According to PBEsol, the band of the O-H stretch of hydrogen-bonded OH bonded to Hf and Si (one mode per cell) at the reacting site after the step O-H* + HfCl4 → O-HfCl3* + HCl on amorphous SiO2 with 4.1 OH per nm² (1.5 nm² cell) (remark: such values missed their lab check in r2SCAN+rVV10; one small patch, and a learned potential made the glass; the product may have lower forms) has a harmonic wavenumber of 3283 cm⁻¹.
At the rev-vdW-DF2 level, the band of the Si-H stretch of SiH2 bonded to two Si (4 modes per cell) at the reacting site before the step H* + H* → H2(g) (with one atom from each of two neighbouring top atoms that aren't dimerised (SiH-H and SiH-H); each site atom also has an outer H) on hydrogen-terminated Si(001) 2×1 surface (2.4 nm² cell) shows an intensity-weighted harmonic frequency ΣI_iω_i/ΣI_i of 2102 cm⁻¹.